Within PBEsol on HSE06 geometries, the hydrogen-manganese pair (H_i–Mn_Ga) in hexagonal gallium mononitride (charge +1, spin 2, about Cs symmetry, nucleus: Ga with 4 N at 1.94 to 1.97 Å, 3.34 Å from the atom with the most spin, mean of 2 alike) is found to have a CQ(⁶⁹Ga) of 6.92 MHz and a net spin within the atom's Voronoi cell of 0.013 electrons.